Simulation summary

bare TiN(100), reaction BuCCH → C6H9* + H* (by C-H scission, with the H going to the surface's N; BuCCH = 1-hexyne), 1.16 nm² cell, gas at 10 Pa by transition-state theory on rev-vdW-DF2//r²SCAN+rVV10 (remark: this method missed its lab check on sticking probabilities; with estimated vibrations) -> log10 of the rate constant from the adsorbed state in s⁻¹ at 250 °C 4.6
amorphous WO$_{3}$ slab with a surface OH density of 4.1 per nm², modeling the native oxide on tungsten, reaction Ru(tmm)(CO)3 → Ru(tmm)(CO)2* + CO (Ru(tmm)(CO)3 = tricarbonyl(trimethylenemethane)ruthenium) at a full inhibitor layer of acetic acid (bound by AcOH + OH* → C2H3O2* + H2O; 3.4 per nm²), less one molecule per cell,, at a gas pressure of 10 Pa, in a 1.46 nm² simulation cell by transition-state theory on HSE06-D3(BJ)//r²SCAN+rVV10 (remark: not checked against measurements; from a constrained structure, not a true saddle; one patch of a glass that a learned potential made; with estimated vibrations) -> log10 of the rate constant from the adsorbed state in s⁻¹ at 250 °C -6.8
pristine W(110), reaction Ru(tmm)(CO)3 → Ru(tmm)(CO)2* + CO* (Ru(tmm)(CO)3 = tricarbonyl(trimethylenemethane)ruthenium), at a gas pressure of 10 Pa, in a 1.13 nm² simulation cell by transition-state theory on optB88-vdW//r²SCAN+rVV10 (remark: r2SCAN+rVV10 missed its lab check on sticking probabilities; the adsorbed molecule has a nearly broken bond; with estimated vibrations) -> log10 of the rate constant from the adsorbed state in s⁻¹ at 250 °C 9.8
methylated a-SiO$_{2}$ (SiOCH model) with 2.8 Si-CH$_{3}$ and 1.4 OH per nm², reaction OctPO3H2 → C8H18O3P* + H* (by O-H scission, opening one of the surface's Si-O bonds; OctPO3H2 = octylphosphonic acid), at a gas pressure of 10 Pa, in a 2.90 nm² simulation cell by transition-state theory on HSE06-D3(BJ)//r²SCAN+rVV10 (remark: r2SCAN+rVV10 missed its lab check on sticking probabilities; one patch of a glass that a learned potential made; the slab may have a lower form; with estimated vibrations) -> log10 of the rate constant from the adsorbed state in s⁻¹ at 250 °C -3.4
pristine Ru(0001), reaction HfCp(NMe2)3 → Hf(C5H5)(NMe2)2* + NMe2* (HfCp(NMe2)3 = (cyclopentadienyl)tris(dimethylamido)hafnium) at a full inhibitor layer of aniline (bound by aniline → C6H6N* + ½ H2; 1.9 per nm²), at a gas pressure of 10 Pa, in a 1.57 nm² simulation cell by transition-state theory on rev-vdW-DF2//r²SCAN+rVV10 (remark: not checked against measurements; an unconfirmed saddle; with estimated vibrations) -> log10 of the rate constant from the adsorbed state in s⁻¹ at 250 °C -12.9
amorphous HfO$_{2}$ with 6.7 OH/nm², reaction O-H* + HfCp2Cl2 → O-Hf(C5H5)Cl2* + CpH (HfCp2Cl2 = dichlorobis(cyclopentadienyl)hafnium) at a full inhibitor layer of (dimethylamino)trimethylsilane (bound by SiMe3(NMe2) + H* → SiC3H9* + C2H7N; 2.5 per nm²), less one molecule per cell,, at a gas pressure of 10 Pa, in a 1.19 nm² simulation cell by transition-state theory on rev-vdW-DF2//r²SCAN+rVV10 (remark: not checked against measurements; from a constrained structure, not a true saddle; one patch of a glass that a learned potential made; with estimated vibrations) -> log10 of the rate constant from the adsorbed state in s⁻¹ at 250 °C -12.1
amorphous Al$_{2}$O$_{3}$ with 7.2 OH/nm², reaction O-[C4H12NSi]* + AlMe2(OiPr) → O-AlMe(OiPr)* + [C4H12NSi]Me (AlMe2(OiPr) = isopropoxodimethylaluminium) at a full inhibitor layer of bis(dimethylamino)dimethylsilane (bound by SiMe2(NMe2)2 + H* → SiC4H12N* + C2H7N; 1.8 per nm²), at a gas pressure of 10 Pa, in a 1.11 nm² simulation cell by transition-state theory on rev-vdW-DF2//r²SCAN+rVV10 (remark: not checked against measurements; one patch of a glass that a learned potential made; the slab has a lower form; with estimated vibrations) -> log10 of the rate constant from the adsorbed state in s⁻¹ at 250 °C -12.4
amorphous Si$_{3}$N$_{4}$, surface groups: 4.3 NH$_{2}$/nm² + 4.3 NH/nm², reaction Mo(CO)6 → MoC6O6(NH2)* (in which the surface's Si-N bond parts, with what it took from the surface in brackets) at a full inhibitor layer of 2,2,6,6-tetramethyl-3,5-heptanedione (enol) (bound by Hthd + NH2* → C11H19O2* + NH3; 1.7 per nm²), less one molecule per cell,, at a gas pressure of 10 Pa, in a 1.16 nm² simulation cell by transition-state theory on HSE06-D3(BJ)//r²SCAN+rVV10 (remark: not checked against measurements; its edge-sharing tetrahedra may be unusually reactive; one patch of a glass that a learned potential made; the reference layer relaxed to a lower form; the slab has a lower form; with estimated vibrations) -> log10 of the rate constant from the adsorbed state in s⁻¹ at 250 °C -3.1
amorphous TiO$_{2}$ with 4.1 OH/nm², reaction Mo(NtBu)2(NMe2)2 → Mo(NtBu)2(NMe2)* + NMe2* (Mo(NtBu)2(NMe2)2 = bis(tert-butylimido)bis(dimethylamido)molybdenum), at a gas pressure of 10 Pa, in a 1.46 nm² simulation cell by transition-state theory on rev-vdW-DF2//r²SCAN+rVV10 (remark: this method missed its lab check on sticking probabilities; a higher saddle may lie on the way; a lower path may exist; one patch of a glass that a learned potential made; the saddle covers only part of the step; the saddle may be that of another motion; with estimated vibrations) -> log10 of the rate constant from the adsorbed state in s⁻¹ at 250 °C 12.0
bare Cu(111), reaction [CHO2]* + Hf(NMe2)4 → NMe2* + [CHO2]Hf(NMe2)3* (Hf(NMe2)4 = tetrakis(dimethylamido)hafnium) at a full inhibitor layer of HCOOH (bound by HCOOH → CHO2* + ½ H2; 6.7 per nm²), 1.48 nm² cell, gas at 10 Pa by transition-state theory on rev-vdW-DF2//r²SCAN+rVV10 (remark: not checked against measurements; from a constrained structure, not a true saddle; with estimated vibrations) -> log10 of the rate constant from the adsorbed state in s⁻¹ at 250 °C 1.8
hydroxylated monoclinic ZrO$_{2}$($\bar{1}$11) with 4.5 bridging OH nm⁻², reaction butanal → C4H7O* + H* (as an enolate), at a gas pressure of 10 Pa, in a 1.33 nm² simulation cell by transition-state theory on ωB97M-V//r²SCAN+rVV10 (remark: r2SCAN+rVV10 missed its lab check on sticking probabilities; includes a rearrangement of the surface; with estimated vibrations) -> log10 of the rate constant from the adsorbed state in s⁻¹ at 250 °C 5.4
pristine Mo(110), reaction nPrCOOH → C4H7O2* + H* (by C-H scission; nPrCOOH = butanoic acid), at a gas pressure of 10 Pa, in a 1.12 nm² simulation cell by transition-state theory on optB88-vdW//r²SCAN+rVV10 (remark: r2SCAN+rVV10 missed its lab check on sticking probabilities; with estimated vibrations) -> log10 of the rate constant from the adsorbed state in s⁻¹ at 250 °C 8.2